Computed values

Q: What does PBEsol on HSE06 geometries give for a Cr-for-B substitution (CrB) in c-BN (charge +1, spin 1, about Td symmetry, nucleus: B with 4 N at 1.56 to 1.57 Å, 3.62 Å from the atom with the most spin, mean of 6 alike)?
A: The a_iso(¹¹B) is 0.19 MHz, the b(¹¹B) (A∥ = a + 2b) is 0.57 MHz, the ¹¹B quadrupolar coupling constant C_Q is -0.11 MHz and the Voronoi spin population of the atom is 0.000 electrons.